Computed values

[r²SCAN] W2NiB2 [Immm]: states at Fermi level with spin-orbit coupling = 0.21 per eV per atom, cohesive energy with spin-orbit coupling = 6.87 eV/atom
[r²SCAN] YScMg2 [P4/mmm]: shear modulus = 22.3 GPa, Young's modulus = 58.0 GPa, Poisson ratio = 0.30, density = 2.97 g/cm³, hydrostatic bulk modulus = 48.2 GPa, universal anisotropy index = 8.7